{"formula": "In2Ga2AsN3", "sg": "Fmm2, #42", "xc": "PBEsol", "InGaAs2–InGaN2 mixing energy (P-4m2 endmembers as reference) [meV/atom]": 157.7}